First-principles data

Crystal; Symmetry; Case; measured; Method; Remark; Result
rhombohedral SrAsH; #160; -; -; vdW-DF-cx; -; hole mass (harmonic mean over directions) 0.236 m_e
monoclinic C4H7BrINS2; #9; -4.5% uniaxial strain along [100]; -; r2SCAN+D3(BJ); -; hole mass (harmonic mean over directions) 2.063 m_e
CoTeCl; C2/m; -; -; rev-vdW-DF2; doubtful; hole mass (harmonic mean over directions) 1.675 m_e
YAgTe2; C2/m; -; -; DFT-PBEsol; -; "hole mass (harmonic mean over directions) 0.247 m_e; shear modulus (Hill average) 17.44 GPa; Young's modulus (Hill average) 45.45 GPa; Poisson's ratio (Hill average) 0.303; longitudinal speed of sound in a polycrystal 3.094 km/s"
herzenbergite (tin(II) sulfide); -; -; hole mass = 0.95 m_e (orthorhombic, density-of-states); DFT-PBEsol; doubtful: it relaxed to a cell whose proportions differ from the given one's by over 8%; hole mass (harmonic mean over directions) 0.219 m_e
tetragonal ordered Mg0.5Cd0.5Te; #115; -; -; DFT-PBEsol; -; "hole mass (harmonic mean over directions) 0.282 m_e; shear modulus (Hill average) 12.82 GPa; Young's modulus (Hill average) 34.65 GPa; elastic constant C11 60.24 GPa; elastic constant C12 23.66 GPa"
Sc2O2Se; P-3m1; -; -; DFT-PBEsol; -; "hole mass (harmonic mean over directions) 0.452 m_e; shear modulus (Hill average) 74.99 GPa; Young's modulus (Hill average) 190.3 GPa; elastic constant C11 224.5 GPa; elastic constant C12 95.88 GPa"
triclinic C16H10ZnN4O2; #2; -; -; GAM; doubtful; hole mass (harmonic mean over directions) 3.114 m_e
cubic K3SbO4; #218; -4.5% biaxial strain in the (001) plane; -; DFT (r2SCAN); doubtful; hole mass (harmonic mean over directions) 4.358 m_e
trigonal ordered Ba1.5Sr0.5GeO3; #164; -2% biaxial strain in the (10-10) plane; -; DFT-PBEsol; -; "hole mass (harmonic mean over directions) 1.097 m_e; energy relative to the unstrained cell 3.423 meV/atom; mean in-plane stress, positive in tension -1.767 GPa"
tetragonal PbZrSn2O6; #99; -; -; hybrid DFT (HSE06); doubtful; hole mass (harmonic mean over directions) 0.731 m_e
KLiCdO2; C2/m; -; -; DFT-PBEsol; doubtful; hole mass (harmonic mean over directions) 2.347 m_e
rhombohedral PbGa2BaO6; #148; -; -; N12; doubtful; hole mass (harmonic mean over directions) 2.187 m_e
BN; Fmm2; -; -; DFT (LDA); -; hole mass (harmonic mean over directions) 0.893 m_e
rhombohedral SnPb6STe6; #160; -; -; DFT-PBEsol; -; hole mass (harmonic mean over directions) 0.113 m_e
MgZn3Se4; P-43m; -; -; TASK; -; hole mass (harmonic mean over directions) 0.413 m_e